First-principles data

- the reaction CNH2* → NH2* + C* on W(110): RPBE//rev-vdW-DF2 barrier height from the adsorbed reactant to the transition state 0.91 eV